At the r2SCAN+rVV10 level, the ligand transfer F* + SiCl2(CH3)2 → Cl* + SiFCl(CH3)2, which hands Cl to a top Hf atom (originally bonded to 6 F) on HfF₄(-111) facet (1.78 nm² supercell) shows a r(Cl-Hf) at the TS, bond formed of 2.54 Å, a r(Si-F) at the TS, bond formed of 1.93 Å, an interatomic Si-Cl distance in the activated complex (bond cleaved by the reaction) of 2.36 Å, an interatomic F-Hf distance in the activated complex (bond cleaved by the reaction) of 2.04 Å and a lower limit of the imaginary vibrational frequency at the transition state of 85 cm-1.